- rhombohedral MgGeN₂ (space group R3̄m, No. 166): PBEsol static dielectric constant ε0 21.9
- w-AlN, on the lattice of GaN: PBE static dielectric constant ε0 10.0 [measured: unstrained AlN (wurtzite, P63mc): static permittivity 9.14 (300 K, reflectivity)]
- 1T-HfS₂ (space group P3̄m1, No. 164), +1.6% biaxial strain in the (0001) plane, other dimensions held: PBE+D3(BJ) static dielectric constant ε0 30.3 [measured: unstrained HfS2 (CdI2 type, P-3m1): static permittivity 23.1 (in the basal plane, 298 K, infrared reflectance)]
- tetragonal GaAlP₂ (gallium aluminum phosphide) (space group P4̄m2, No. 115), +1.5% uniaxial strain along [100]: PBEsol static dielectric constant ε0 11.7
- trigonal YGaAl₂N₄ (yttrium gallium aluminum nitride) (space group P3m1, No. 156), -2% uniaxial strain along [0001]: PBE static dielectric constant ε0 11.4
- TiHf3O8 (space group C2/m): PBE static dielectric constant ε0 112.9
- orthorhombic SnSiO₄ (space group Cmmm, No. 65), +0.8% biaxial strain in the (100) plane: PBE static dielectric constant ε0 15.4
- Cu2GaAlO4 (space group P-3m1), +1.2% biaxial strain in the (0001) plane: PBEsol static dielectric constant ε0 10.0